[DFT-HSE06] Ga2GeO5 in P-1: calculated Eg = 4.6 eV
[r2SCAN+rVV10] monoclinic Mn2NbS6 in C2/m: weighted surface energy of the Wulff shape = 0.34 J/m^2, percentage of total facet area from the dominant form in the equilibrium morphology = 60 %, particle flatness (Wulff model) = 3.09, elongation ratio of the Wulff shape = 1.015, E_f of a 5 nm nanoparticle = -0.812 eV/atom
[DFT-PBEsol] orthorhombic GaS4Y6(130) slab in Cmcm: E_vac − EF = 3.0 eV
[r2SCAN+rVV10] monoclinic AgSbTe in C2/m: specific surface energy of the easiest face in its most favourable termination = 0.18 J/m^2, work function Φ for the most stable facet and termination = 4.61 eV
[DFT-r2SCAN] tetragonal Fe6PbSi in P4/mmm: cell volume per atom = 13 A^3/atom
[DFT-r2SCAN] Ni13Ga9 in C2/m, (110) surface, no spin: E_vac − EF = 4.5 eV
[r2SCAN+rVV10] trigonal SeTe4Zn5 in P3m1, V_Se^{0} defect: net magnetic moment of the vacancy supercell relative to the pristine supercell = 0.00 Bohr magnetons
[r2SCAN, against HSE06's band edges] orthorhombic Bi2O5Si in Cmc21, Zn_Bi defect: EC − ED = 3.26 eV, acceptor energy level EA measured from the top of the valence band = 0.77 eV, energy separation between the deepest defect level and the nearest band edge = 0.77 eV
[DFT-r2SCAN] tetragonal MoTa2(001) slab in I4/mmm: E_vac − EF = 3.9 eV
[r2SCAN+D4] orthorhombic ClSV in Pmmn (remark: the magnetic order is undecided): magnetic moment per atom = 0.0 μB per atom
[r2SCAN+rVV10] orthorhombic Cl7NaPb3(110) slab in Cmcm (remark: from the mean of two faces 0.4 eV apart; about 0.8 eV less on a face of like energy; the crystal distorts in a learned potential): depth of the conduction band minimum below the vacuum level in semilocal DFT = 3.40 eV, ionisation energy I at the semilocal level = 7.12 eV
[r2SCAN+rVV10] tetragonal Ge5SeTe4 in I4/mmm: theoretical density = 6.24 g/cm3, energy relative to competing phases = 70 meV/atom, cohesive energy per atom = 3.34 eV/atom
[DFT-r2SCAN] orthorhombic Fe2Rh5Si(201) slab in Pbam: E_vac − EF = 4.8 eV
[G0W0 with spin-orbit coupling] defect chalcopyrite Al2HgSe4: calculated Eg = 2.8 eV
[DFT-r2SCAN] AuPO4 in C2/c: theoretical density = 5.70 g/cm3, energy relative to competing phases = -123 meV/atom, cohesive energy per atom = 4.46 eV/atom
[DFT-r2SCAN] tetragonal Ba3O7Sn2 in I4/mmm: bulk modulus B0 = 125 GPa